DFT results

[r2SCAN meta-GGA] rhombohedral BaTiO3 (space group R3m), As on O's site: distance from the As atom to its nearest neighbour, O (charge +7) = 1.71 Å, displacement of the As atom from the lattice site (charge +7) = 1.17 Å